a (100) superlattice of rutile TiO2 and SnO2, 5 and 1 cation planes in turn, stress-free / HSE06 on r2SCAN+rVV10 geometries (remark: not checked against measurements; the rutile cell can't hold a distortion that may lower it) / energy above the phase-separated mixture of 0.833 rutile TiO$_{2}$ and 0.167 rutile SnO$_{2}$ 37.4 meV per formula unit